Pt2SSe (P-4m2, #115), -1% uniaxial strain along [110] by PBEsol (remark: without LO-TO splitting) => highest phonon wavenumber at q = 0 (without LO–TO splitting) 433 cm⁻¹
In6Sb3Te2Se (C2/m, #12) by MACE-MPA-0 (machine-learned potential) (remark: without LO-TO splitting) => highest phonon wavenumber at q = 0 (without LO–TO splitting) 110 cm⁻¹
V2Re (P-3m1) by PBEsol (remark: without LO-TO splitting) => highest phonon wavenumber at q = 0 (without LO–TO splitting) 306 cm⁻¹
CoMnO3 (R-3, #148) by SevenNet-l3i5 (machine-learned potential) (remark: without LO-TO splitting) => highest phonon wavenumber at q = 0 (without LO–TO splitting) 528 cm⁻¹
BaAgGa3 (I-4m2, #119) by PET-MAD-S 1.6 (machine-learned potential) (remark: without LO-TO splitting) => highest phonon wavenumber at q = 0 (without LO–TO splitting) 167 cm⁻¹
Sr2SnTe3Se (Ama2, #40) by MACE-MPA-0 (machine-learned potential) (remark: without LO-TO splitting) => highest phonon wavenumber at q = 0 (without LO–TO splitting) 195 cm⁻¹
Ru3HgSiGe (I4/mmm, #139) by r2SCAN (remark: without LO-TO splitting) => highest phonon wavenumber at q = 0 (without LO–TO splitting) 332 cm⁻¹
CaYCdAg (F-43m) by HSE06 (remark: without LO-TO splitting) => highest phonon wavenumber at q = 0 (without LO–TO splitting) 184 cm⁻¹
CsCl-type CoFe, +2.4% biaxial strain in the (110) plane by HISS (remark: without LO-TO splitting) => highest phonon wavenumber at q = 0 (without LO–TO splitting) 289 cm⁻¹
Ba6SiGeO2 (Imm2), at 2 GPa by r2SCAN (remark: without LO-TO splitting) => highest phonon wavenumber at q = 0 (without LO–TO splitting) 329 cm⁻¹
NaBeP (P4/nmm, #129) by PET-OMat-S+D3(BJ) (machine-learned potential) (remark: without LO-TO splitting) => highest phonon wavenumber at q = 0 (without LO–TO splitting) 598 cm⁻¹
GeNb3C3Sn (R3m, #160) by HSE06 (remark: without LO-TO splitting) => highest phonon wavenumber at q = 0 (without LO–TO splitting) 636 cm⁻¹